First-principles data

formula, space group, functional, result
W3Fe5, P4/mmm, PBEsol+DMFT, largest lasting moment of a d shell in the paramagnet 1.506 μB; largest instantaneous moment of a d shell 2.169 μB
La₃MgN, P4/mmm, HSE06 hybrid DFT, calculated band gap 0.00 eV
Pd₂Ag₂Al, I4/mmm, DFT (PBEsol), bulk modulus 148 GPa
InAl₂GaBAs₅, Cm, PBE0, calculated band gap 1.94 eV